Calculated properties

## Cd3ZnSe4 [P-43m], Li substituting for Zn, 1 in 4
r2SCAN meta-GGA results
length of lattice vector a: 6.024 Å
mean distance between the dopant and its 4 nearest neighbours: 2.537 Å
change in average atomic volume: 0.092 %

## Br6GeScTl [P312]
SevenNet-l3i5 (machine-learned potential) results
Hill shear modulus: 4.61 GPa
Hill Young's modulus E_H: 12.35 GPa
C11: 27.70 GPa
C12: 16.38 GPa
C13: 9.92 GPa
C33: 10.29 GPa

## LiNbOsSn [F-43m]
vdW-DF3-opt1 results
calculated band gap: 0.31 eV

## Sc3AuAl2 [P4/mmm]
r²SCAN+SOC results
formation energy: -0.62 eV per atom

## MgO6Sc2Sn, film with its surfaces parallel to the (10-10) planes, about 9 Å thick, orientation given in the ordered crystal's axes, with indium in place of the outermost scandium
DFT-LDA results
calculated band gap: 0.89 eV

## RuPdGaAl [F-43m], Si substituting for Ga, 1 in 8
OFR2 results
density of states within about 0.4 eV of the Fermi energy: 0.411 states/eV per atom

## KPO2F2 [Pnma], Si substituting for P, 1 in 4
r2SCAN meta-GGA results
calculated maximum gap around the Fermi energy: 4.757 eV
calculated electronic gap between occupied and empty levels: 1.171 eV

## La4O2Sn3Sr2 [I4/mmm], neutral missing strontium atom, 33-atom supercell, referenced to the pure elements
DFT (PBEsol) results
defect formation energy: 3.31 eV

## N4TaW3 [C2]
r2SCAN meta-GGA results
density: 15.85 g/cm3
mean nearest-neighbour distance: 2.157 Å
length of lattice vector a: 4.074 Å
b lattice parameter: 9.967 Å
unit-cell parameter c: 4.070 Å
β angle of the conventional unit cell: 90.16 °

## CuInPdTi [F-43m], neutral titanium-on-palladium antisite, 32-atom supercell, referenced to the pure elements
HSE06 hybrid DFT results
remark: doubtful: it includes the strain energy of another functional's geometry
defect formation energy: 2.61 eV

## CaGa4O7 [C2/c], substitutional mercury on the gallium site (site 2 of 2), substitution level 1/8
PBEsol+D3(BJ) results
calculated maximum gap around the Fermi energy: 2.176 eV
calculated electronic gap between occupied and empty levels: 0.178 eV

## AsBiCd2Cs2 [P4mm], substitutional gallium on the cadmium site, substitution level 1/8
HSE06 hybrid DFT results
density of states within about 0.4 eV of the Fermi energy: 0.072 states/eV per atom